According to PET-OMAD-S (machine-learned potential), Hf3GeO8 (space group Pmmm, no. 47) has a lowest optical phonon at the zone centre (negative if imaginary) of 52.62 cm⁻¹. According to PBEsol, Hf2CrAuC (space group P4/mmm, no. 123) (external pressure of 4 GPa) has a lowest optical phonon at the zone centre (negative if imaginary) of 91.20 cm⁻¹. At the PBEsol level, PtSi2 (space group Pnnm) shows a lowest optical phonon at the zone centre (negative if imaginary) of 84.42 cm⁻¹. At the HISS level, CaTi2Ir2 (space group I4/mmm) shows a lowest optical phonon at the zone centre (negative if imaginary) of 113.1 cm⁻¹.